Sc3CP(110) surface in No. 63, t_film = 6.6 Å by AM05 => mean density of states in a window of roughly ±0.2 eV centred on E_F 1.037 states/eV per atom